{"formula": "HfS2, P-3m1 phase, with 11.1% of Hf replaced by Re (1.7 × 10^21 cm^-3)", "case": "periodically doped bulk layered solid, neutral dopants, cell held at the pristine r2SCAN+rVV10 size and shape, no spin-orbit interaction", "xc": "LAK on r2SCAN+rVV10 geometries", "remark": "not checked against measurements", "share of the conduction band edge on Re [%]": 17, "spin splitting of the conduction band edge (minority minus majority) [eV]": -0.334}